First-principles data

formula; theory; remark; refractive index at a wavelength of 633 nm
Zn0.59In0.41O1.205 glass; r2SCAN with HSE06's shift; a learned potential made the glass; 2.157
Si–B–C–H glass (12 at.% Si, 10 at.% B, 46 at.% C and 32 at.% H, 2.359 g/cm3); r2SCAN with HSE06's shift; "a learned potential made the glass; this method failed a lab check: refractive index"; 2.678
In0.78Zn0.13Sn0.09O1.48 glass; r2SCAN with HSE06's shift; a learned potential made the glass; 2.153
amorphous Zn61In39 oxide; r2SCAN with HSE06's shift; a learned potential made the glass; 2.184
In0.57Zn0.22Sn0.13Ga0.08O1.455 glass; r2SCAN with HSE06's shift; a learned potential made the glass; 2.116
In0.82Zn0.13Ge0.05O1.46 glass; r2SCAN with HSE06's shift; a learned potential made the glass; 2.143
Sn0.3In0.28Zn0.24Ga0.18O1.53 glass; r2SCAN with HSE06's shift; a learned potential made the glass; 2.066
In0.6Mg0.28Zn0.07Ge0.05O1.35 glass; r2SCAN with HSE06's shift; a learned potential made the glass; 2.023
Sn0.71In0.29O1.855 glass; r2SCAN with HSE06's shift; a learned potential made the glass; 2.101
Si0.93N0.07 glass (2.383 g/cm3); r2SCAN with HSE06's shift; "a learned potential made the glass; this method failed a lab check: refractive index"; 4.131
amorphous Si55Al32La13 oxynitride with 14% N; r2SCAN with HSE06's shift; a learned potential made the glass; 1.699
amorphous B54Si28H18 at 1.640 g/cm³; r2SCAN with HSE06's shift; "a learned potential made the glass; this method failed a lab check: refractive index"; 2.853
In0.71Ga0.14Sn0.08Zn0.07O1.505 glass; r2SCAN with HSE06's shift; a learned potential made the glass; 2.120
amorphous Si58C19H16O7 at 2.457 g/cm³; r2SCAN with HSE06's shift; "a learned potential made the glass; this method failed a lab check: refractive index"; 3.265
Zn0.75In0.25O1.125 glass; r2SCAN with HSE06's shift; a learned potential made the glass; 2.148
amorphous In55Zn24Zr21 oxide; r2SCAN with HSE06's shift; a learned potential made the glass; 2.101
Zn0.68Sn0.25Al0.07O1.285 glass; r2SCAN with HSE06's shift; a learned potential made the glass; 2.033
Zn0.78Si0.22O1.22 glass; r2SCAN with HSE06's shift; a learned potential made the glass; 1.847
Si–B–N–H glass (8 at.% Si, 37 at.% B, 28 at.% N and 27 at.% H, 1.893 g/cm3); r2SCAN with HSE06's shift; "a learned potential made the glass; this method failed a lab check: refractive index"; 2.074
N0.54Si0.46 glass (2.934 g/cm3); r2SCAN with HSE06's shift; "a learned potential made the glass; this method failed a lab check: refractive index"; 2.237
Si0.47N0.26B0.16C0.11 glass (2.808 g/cm3); r2SCAN with HSE06's shift; "a learned potential made the glass; this method failed a lab check: refractive index"; 3.208
In0.6Sn0.21Zn0.19O1.51 glass; r2SCAN with HSE06's shift; a learned potential made the glass; 2.128
Si–N–H glass (35 at.% Si, 40 at.% N and 25 at.% H, 2.062 g/cm3); r2SCAN with HSE06's shift; "a learned potential made the glass; this method failed a lab check: refractive index"; 1.838
Si0.95N0.05 glass (2.297 g/cm3); r2SCAN with HSE06's shift; "a learned potential made the glass; this method failed a lab check: refractive index"; 4.263
amorphous Sn52Al30In18 oxide; r2SCAN with HSE06's shift; a learned potential made the glass; 1.981
In0.74Hf0.21Sn0.05O1.63 glass; r2SCAN with HSE06's shift; a learned potential made the glass; 2.100
Al0.38In0.26Sn0.24Zn0.12O1.56 glass; r2SCAN with HSE06's shift; a learned potential made the glass; 1.923
amorphous Sn49Ga29In22 oxide; r2SCAN with HSE06's shift; a learned potential made the glass; 2.054
amorphous In44Sn26Zn16Al14 oxide; r2SCAN with HSE06's shift; a learned potential made the glass; 2.022
amorphous In50Zn38Sn12 oxide; r2SCAN with HSE06's shift; a learned potential made the glass; 2.139
Si–N–H glass (53 at.% Si, 31 at.% N and 16 at.% H, 2.322 g/cm3); r2SCAN with HSE06's shift; "a learned potential made the glass; this method failed a lab check: refractive index"; 2.851
In0.81Si0.19O1.595 glass; r2SCAN with HSE06's shift; a learned potential made the glass; 1.998